Calculated properties

We ran PBEsol on S2Se2TeZn5 (space group I-4m2, no. 119) (+1% axial strain in the [001] direction) and found that its energy relative to the unstrained cell is 0.296 meV/atom and its uniaxial stress, positive in tension is 0.511 GPa.
We ran rigid-ion Morse (force field) on MgO (space group Fm-3m) (+3% uniaxial strain along [111]) and found that its energy relative to the unstrained cell is 7.020 meV/atom and its uniaxial stress, positive in tension is 7.984 GPa.
We ran PBE on C2Mn5ScSn2 (space group I4/mmm, no. 139) ((110) biaxial strain, ε_∥ = +1.5%, ε_⊥ = 0) (remark: doubtful) and found that its energy relative to the unstrained cell is 4.523 meV/atom.
We ran PET-OMat-S (machine-learned potential) on Co2FeMnNi4 (space group Pmm2, no. 25) (applied [010]–[001] shear of +3%) and found that its energy relative to the unstrained cell is 4.086 meV/atom and its shear stress is 3.934 GPa.
We ran LDA on Si2GeSn (space group P3m1) (+1.5% uniaxial strain along [11-20]) and found that its energy relative to the unstrained cell is 1.521 meV/atom and its uniaxial stress, positive in tension is 1.465 GPa.
When Cd3MgS4 (space group Amm2, no. 38) (-3% axial strain in the [001] direction) is calculated with PBE, the energy relative to the unstrained cell is 2.002 meV/atom and the uniaxial stress, positive in tension is -0.773 GPa.
When μ-Fe6Ta7 ((0001) biaxial strain, ε_∥ = +1.6%, ε_⊥ = 0) is calculated with EAM (force field), the energy relative to the unstrained cell is 9.210 meV/atom and the mean in-plane stress, positive in tension is 6.221 GPa.
When O4TiW (space group Cmmm, no. 65) (+0.8% axial strain in the [010] direction) is calculated with CHGNet 0.3.0 (machine-learned potential) (remark: doubtful: it relaxed to a cell whose proportions differ from the given one's by over 8%), the energy relative to the unstrained cell is 0.533 meV/atom and the uniaxial stress, positive in tension is 1.775 GPa.
We ran r²SCAN+D3(BJ)-ATM on Ge5N8Si (space group Pm, no. 6) (under uniaxial strain of +1.5% in the [001] direction, other dimensions fixed) and found that its energy relative to the unstrained cell is 2.799 meV/atom and its uniaxial stress, positive in tension is 4.995 GPa.
When AsClLaRb (space group R3m, no. 160) ((0001) biaxial strain, ε = +1%) is calculated with PBEsol, the energy relative to the unstrained cell is 1.148 meV/atom and the mean in-plane stress, positive in tension is 0.597 GPa.
When Ba2O6SnTi (space group P4/mmm, no. 123) ((001) biaxial strain, ε = +1.6%) is calculated with PBEsol, the energy relative to the unstrained cell is 6.441 meV/atom and the mean in-plane stress, positive in tension is 4.936 GPa.
We ran PBE on CdSSe2Zn2 (space group Cm, no. 8) (+1% axial strain in the [100] direction) and found that its energy relative to the unstrained cell is 0.551 meV/atom and its uniaxial stress, positive in tension is 0.794 GPa.
We ran PBE on HfTiZr2O8 (space group I-42m) (+1.5% biaxial strain in the (110) plane) and found that its energy relative to the unstrained cell is 1.827 meV/atom and its mean in-plane stress, positive in tension is 1.939 GPa.
We ran MACE-MPA-0 (machine-learned potential) on Ba3Sn2 (space group P4_32_12, no. 96) (-0.5% axial strain in the [001] direction) and found that its energy relative to the unstrained cell is 0.123 meV/atom and its uniaxial stress, positive in tension is -0.199 GPa.
When epsilon-FeSi (space group P213) (-3% uniaxial strain along [001]) is calculated with r2SCAN, the energy relative to the unstrained cell is 12.45 meV/atom and the uniaxial stress, positive in tension is -12.69 GPa.
We ran SevenNet-0 (machine-learned potential) on Ru3Si3VZr2 (space group Amm2, no. 38) ((001) biaxial strain, ε = +2%) and found that its energy relative to the unstrained cell is 7.043 meV/atom and its mean in-plane stress, positive in tension is 3.635 GPa.
We ran PBEsol on Ag3Al5 (space group Amm2, no. 38) (under uniaxial strain of +2.25% in the [001] direction, other dimensions fixed) (remark: doubtful) and found that its energy relative to the unstrained cell is 3.251 meV/atom.
We ran PET-OMat-S (machine-learned potential) on C2MoSi (space group P-4m2, no. 115) ((001) biaxial strain, ε = +3%) and found that its energy relative to the unstrained cell is 13.49 meV/atom and its mean in-plane stress, positive in tension is 5.664 GPa.
When Cs2NaAlCl6 (space group Fm-3m) (-2% biaxial strain in the (001) plane) is calculated with PBEsol, the energy relative to the unstrained cell is 3.566 meV/atom and the mean in-plane stress, positive in tension is -1.121 GPa.
We ran MACE-MPA-0 (machine-learned potential) on AgMn3Ni2P3 (space group Amm2, no. 38) ((001) biaxial strain, ε = -0.8%) and found that its energy relative to the unstrained cell is 0.832 meV/atom and its mean in-plane stress, positive in tension is -1.303 GPa.
We ran PBEsol on alpha-CsCl (space group Pm-3m) (-1% biaxial strain in the (111) plane) and found that its energy relative to the unstrained cell is 0.708 meV/atom and its mean in-plane stress, positive in tension is -0.338 GPa.
We ran PBE on NbPO5 (niobium oxyphosphate) (space group P4/nmm, no. 129) ((001) biaxial strain, ε = -1%) and found that its energy relative to the unstrained cell is 2.352 meV/atom and its mean in-plane stress, positive in tension is -2.830 GPa.
When AsP2Sb (space group P1, no. 1) (applied [010]–[100] shear of +6.75%) is calculated with MACE-MPA-0+D3(BJ) (machine-learned potential), the energy relative to the unstrained cell is 15.78 meV/atom and the shear stress is 3.444 GPa.
When AuSn2 (space group Pbca, no. 61) ((001) biaxial strain, ε = +1.5%) is calculated with PET-MAD-S 1.6 (machine-learned potential), the energy relative to the unstrained cell is 2.533 meV/atom and the mean in-plane stress, positive in tension is 1.144 GPa.